Computed values

When a neutral Al atom on Ga's site in H-terminated GaN(0001)-(2×2) with N adatoms (surface cell area 1.05 nm²) is calculated with RPBE//r²SCAN+rVV10 (remark: r2SCAN+rVV10 missed its lab check), the segregation energy from the fifth atomic layer to the top atomic layer (a covered site) (negative if favourable) is 0.42 eV, the segregation energy from the fifth atomic layer to the top atomic layer (a site that bears an adatom) (negative if favourable) is 0.24 eV and the segregation energy from the fifth atomic layer to the third atomic layer (negative if favourable) is -0.02 eV.